cyclo[CH(O)CHCHCHCHCH]* decomposition to C6H6* and adsorbed atomic oxygen on the (100) surface of rhodium | rev-vdW-DF2 (remark: not checked against measurements) | reaction energy (each species adsorbed separately): -1.17 eV
reaction Cu(hfac)* + H* → Cu* + Hhfac* on Al/Cu-terminated η2-CuAl(001) (axes b < c < a), Hhfac: hexafluoroacetylacetone (enol), hfac: hexafluoroacetylacetonate | RPBE//rev-vdW-DF2 (remark: this method puts whole depositions too far uphill) | reaction energy (each species adsorbed separately): 0.31 eV
the reaction Ta(CH3)NCl2* + H* → TaNCl2* + CH4* on N-terminated ε-TaN(10-11) | optB88-vdW//rev-vdW-DF2 (remark: this method puts whole depositions too far uphill) | reaction energy (each species adsorbed separately): 0.30 eV
the reaction Al(N(CH3)2)2(CH3O)* → Al(N(CH3)2)2* + CH3O* on Al-terminated D023-ZrAl3(110) | rev-vdW-DF2 (remark: this method puts whole depositions too far uphill) | reaction energy (each species adsorbed separately): 0.12 eV
reaction Ni(CH2CHCH2)(Cp)* → Ni(cyclo[CCHCHCHCH])(CH2CHCH2)* + H* on Al/Ni-terminated NiAl(110) precovered with 12.8 Al per nm², supercell area of 0.94 nm² | optB88-vdW//rev-vdW-DF2 (remark: this method puts whole depositions too far uphill; the surface itself rearranges; an adsorbate's ring lies on the surface, and has nearly left its metal; an adsorbed state may be short-lived) | reaction energy (each species adsorbed separately): -0.01 eV
(2×1) Si(100) with Cl on every dimer atom, one each, etch step (*Si)2SiCl2 + F(g) → (*Si)SiCl2F + *Si• (F• breaking the Si-Si back bond; once the site has reacted with 1 Cl2), 1.18 nm² supercell | rev-vdW-DF2//r2SCAN+rVV10 (remark: not checked against measurements; includes the strain of a crowded layer; the path was followed in a higher electronic state) | reaction energy (from the separated reactants to the product): -4.87 eV
reaction Ru(dmbd)(CO)3* → Ru(CH3C(CH2)C(CH2)CH2)(CO)3* + H* on Ru(10-15), dmbd: 2,3-dimethylbutadiene | optB88-vdW//rev-vdW-DF2 (remark: this method puts whole depositions too far uphill) | reaction energy (each species adsorbed separately): -0.06 eV
reaction Ni(iPr-dad)2* → Ni(CH3CH(CH3)NCHCHNC(CH3)CH3)(iPr-dad)* + H* on Ni/Si-terminated NiSi(010) (axes b < a < c), iPr-dad: 1,4-diisopropyl-1,4-diazabutadiene | r2SCAN+rVV10//rev-vdW-DF2 (remark: this method puts whole depositions too far uphill) | reaction energy (each species adsorbed separately): -1.06 eV
the reaction HfH(cyclo[CCHCHCHCH])Cl* → HfHCl* + cyclo[CCHCHCHCH]* on Hf/N-terminated HfN(100) | RPBE//rev-vdW-DF2 (remark: this method puts whole depositions too far uphill) | reaction energy (each species adsorbed separately): 1.78 eV
SiHI2* → SiHI* + I* on the Si-terminated Mo5Si3(110) surface | r2SCAN+rVV10//rev-vdW-DF2 (remark: not checked against measurements) | reaction energy (each species adsorbed separately): -0.57 eV
dissociation of adsorbed CH3CH2OH to adsorbed CH2CH2OH and H on Mo(110) with 2.3 preadsorbed acetylacetonate ligands per nm², 1.75 nm² cell, acac: acetylacetonate | optB88-vdW//rev-vdW-DF2 (remark: not checked against measurements; the layer has a lower arrangement that the search missed) | reaction energy (each species adsorbed separately): 0.03 eV
glassy CaMgSi2O6, reaction Mg-O + HF → Mg-F + H-O of one molecule with one Mg-O bond, bond length 1.92 Å (representative site), attacked Mg bonded to 4 O, leaving O bonded to 1 Si, 1 Mg and 1 Ca, angles to the bond 128° and 133° | PBE0-D3(BJ) on r2SCAN+rVV10 geometries (remark: the same calculation in r2SCAN+rVV10 missed its lab check on reaction energies; a learned potential made the glass; other bonds change too; the search is unsure in glasses with a metal; the molecule falls apart with no barrier; the attacked bond doesn't fully break) | reaction energy (from the free gas and the empty glass, negative if favourable): -0.31 eV
otherwise clean AlN(10-10), reaction SiH4(g) + NH2* → NH(SiH3)* + H2(g) (exchange with a surface group; the two bonds swap partners) at a surface Al atom, a neighbouring N bears H, 1.23 nm² cell | r2SCAN+rVV10 (remark: not checked against measurements; other bonds change too) | reaction energy (from the separated reactants to the separated products): -0.90 eV | reaction energy (from the separated reactants to the adsorbed products, before desorption): -1.16 eV | desorption energy of the gaseous product: 0.26 eV
step Ir(cyclo-CCH2CH2CHCHCH2CH2CH)(MeCp)* → Ir(MeCp)* + cyclo-CCH2CH2CHCHCH2CH2CH* on Ir(100) | r2SCAN+rVV10//rev-vdW-DF2 (remark: this method puts whole depositions too far uphill; an adsorbate's ring lies on the surface, and has nearly left its metal) | reaction energy (each species adsorbed separately): -0.45 eV
the reaction cyclo[CH(SiI2)CHCHCHCH]* → cyclo[CH(SiI)CHCHCHCH]* + I* on Si-terminated C49-TiSi2(021) (axes a < c < b) | rev-vdW-DF2 (remark: not checked against measurements) | reaction energy (each species adsorbed separately): -0.99 eV
hydroxylated α-Al2O3(0001), with 15.3 bridging OH per nm², reaction O-H* + (O)2SiH(NMe2)* → (O)3SiH* + HNMe2 (later ligand exchange; following O-H* + SiH(NMe2)3 → O-SiH(NMe2)2* + HNMe2 and then O-H* + O-SiH(NMe2)2* → (O)2SiH(NMe2)* + HNMe2; the grafted Si is bonded to two O of the surface), 1.37 nm² cell | HSE06-D3(BJ)//r2SCAN+rVV10 (remark: not checked against measurements) | reaction energy (to the separated products): 0.50 eV
GaN(0001) at θ(Cl) = 0.75 ML with respect to top-layer Ga, ligand transfer Cl* + Zn(C2H5)2 → C2H5* + ZnCl(C2H5), which hands C2H5 to a top Ga atom (originally bonded to 3 N and 2 Cl), 1.05 nm² supercell | rev-vdW-DF2//r2SCAN+rVV10 (remark: not checked against measurements; other bonds change too; the polar slab has an unscreened field) | reaction energy (from the separated reactants to the separated products): -0.34 eV | desorption energy of the gaseous product: 0.07 eV
TaBr* → Ta* + Br* on Al-terminated Al3Ta(110) with 17.9 Ta/nm² preadsorbed, supercell area of 1.4 nm² | rev-vdW-DF2 (remark: this method puts whole depositions too far uphill) | reaction energy (each species adsorbed separately): -0.26 eV
surface reaction CH3CH(CH3)NCCH3_ads → CH3CH(CH2)NCCH3_ads + H_ads on CoSi2(110), Co/Si termination | rev-vdW-DF2 (remark: not checked against measurements) | reaction energy (each species adsorbed separately): 0.25 eV
hydroxylated monoclinic HfO2(-111), with 2.3 terminal OH and 2.3 bridging OH per nm², reaction O-H* + WCl5 → O-WCl4* + HCl (first ligand exchange), 1.31 nm² cell | HSE06-D3(BJ)//r2SCAN+rVV10 (remark: not checked against measurements; a surface atom is also pulled from its site) | reaction energy (from the separated reactants to the separated products, at the best site found): -2.78 eV
the reaction CH3CHCHC* → CH3CCHC* + H* on Al-terminated Ni2Al3(10-11) | r2SCAN+rVV10//rev-vdW-DF2 (remark: not checked against measurements) | reaction energy (each species adsorbed separately): -0.06 eV
the reaction Ni(CH2CHCH2)(Cp)* + O* → Ni(CH2CHCH2)* + cyclo[CH(O)CHCHCHCH]* on Ni(111) | optB88-vdW//rev-vdW-DF2 (remark: this method puts whole depositions too far uphill) | reaction energy (each species adsorbed separately): -0.49 eV
reaction Mo((CH3)3CNH2)((CH3)3CN)(NH)* → Mo((CH3)3CN)(NH)* + (CH3)3CNH2* on Mo/N-terminated β-Mo2N(001) | r2SCAN+rVV10//rev-vdW-DF2 (remark: this method puts whole depositions too far uphill; the program warned about an electronic state) | reaction energy (each species adsorbed separately): -0.56 eV
CHCHCCHC* → CHCCHC* + CH* on the Si-terminated HfSi(210) surface (b < c < a) | optB88-vdW//rev-vdW-DF2 (remark: not checked against measurements) | reaction energy (each species adsorbed separately): 0.64 eV
HCO* scission to CO* + H* on Si-terminated ZrSi2 (021) (axis convention c < a < b) | optB88-vdW//rev-vdW-DF2 (remark: not checked against measurements) | reaction energy (each species adsorbed separately): -0.10 eV
the reaction Al(CH3CH(CH2)CH3)(MeCp)* → Al(CH3CH(CH2)CH3)* + (MeCp)* on Al/Sc-terminated Al3Sc(111) | optB88-vdW//rev-vdW-DF2 (remark: this method puts whole depositions too far uphill) | reaction energy (each species adsorbed separately): -0.84 eV
H2* dissociation to 2 H* on Mo3Si(110) (Si-terminated, 8.9 Cl/nm² precoverage), supercell area of 1.35 nm² | optB88-vdW//rev-vdW-DF2 (remark: not checked against measurements) | reaction energy (each species adsorbed separately): -0.21 eV
the reaction RuH(PF3)* → RuH* + PF3* on Al/Ru-terminated RuAl(110) | RPBE//rev-vdW-DF2 (remark: this method puts whole depositions too far uphill; a ligand is bound by another atom than usual) | reaction energy (each species adsorbed separately): -0.01 eV
otherwise clean Ge(001)-2×1, reaction B(C2H5)2* → BC2H5* + H* + C2H4(g) (β-hydride elimination; the group's β H atom goes to a surface Ge atom that is three or more bonds from its site) at the two atoms of one dimer (Ge-B(C2H5)2 and Ge-H), 2.56 nm² cell | rev-vdW-DF2//r2SCAN+rVV10 (remark: not checked against measurements) | reaction energy (to the separated products): 2.30 eV
CCHCHCHCHCC* → CHCHCHC* + CHCC* on the Al/Cu-terminated θ-CuAl2(101) surface | r2SCAN+rVV10//rev-vdW-DF2 (remark: not checked against measurements; the surface itself rearranges) | reaction energy (each species adsorbed separately): 0.11 eV
dissociation of adsorbed HI into adsorbed H and I on Si/Ti-terminated Ti5Si3(0001) | RPBE//rev-vdW-DF2 (remark: not checked against measurements; the program warned about an electronic state) | reaction energy (each species adsorbed separately): -3.30 eV
adsorbate-free InP(110), etch step (*Br)(*P)InBr2 → the surface without it + InBr3(g) (InBr3 leaving; once the site has reacted with 3 Br2), 1.47 nm² supercell | rev-vdW-DF2//r2SCAN+rVV10 (remark: not checked against measurements; it's only for a move to another site) | reaction energy (to the adsorbed products, before desorption): -0.39 eV